First-principles data

AlScSr₂S₅ [#36] by DFT (r2SCAN) → mean atoms-in-molecules (AIM) charge on Sr 1.55 e, mean atoms-in-molecules (AIM) charge on Sc 1.88 e, mean atoms-in-molecules (AIM) charge on Al 2.34 e, mean atoms-in-molecules (AIM) charge on S -1.47 e
Ga₂CaI₈ [#12] by r²SCAN+rVV10 → energy separation ΔE to the next valence band 0.00 eV
Sn₅Ag₂Ca₅ [#12] by DFT (r2SCAN) → interband contribution to ε_2 at 0.5 eV 37, interband contribution to ε_2 at 0.75 eV 24, interband contribution to ε_2 at 1 eV 22, interband contribution to ε_2 at 1.25 eV 15, interband contribution to ε_2 at 1.5 eV 10, interband contribution to ε_2 at 2 eV 15
Zr₄CaS₈ [#166] by DFT (r2SCAN) → Ca-site V_zz -0.76 ×10²¹ V/m², Ca-site field-gradient asymmetry parameter 0.00, Ca quadrupolar coupling magnitude 0.753 MHz, highest pure quadrupole resonance frequency of calcium 0.161 MHz
SrK₄Cl₆ [#167] by r²SCAN+rVV10 → in-plane (ab) electron effective mass 0.47 m_e, electron mass parallel to the c-axis 0.44 m_e
BaSr5Zn6 [Cmmm] by DFT (r2SCAN) → G 17.9 GPa, elastic modulus (E) 44.0 GPa, Poisson ratio 0.23, mass per unit volume 4.45 g/cc, bulk modulus 27.0 GPa, universal elastic anisotropy (A_U) 0.08
lead hexafluorosilicate [#166] by r²SCAN shifted to the HSE06 gap → index of refraction at 589 nm for light polarized perpendicular to the c-axis 1.61, n (E ∥ c, λ = 589 nm) 1.65
Ga₃ZnCu₆ [#11] by DFT (r2SCAN) → Zn-site V_zz 1.32 ×10²¹ V/m², Zn-site field-gradient asymmetry parameter 0.27, Zn quadrupolar coupling magnitude 3.89 MHz, highest pure quadrupole resonance frequency of zinc 1.15 MHz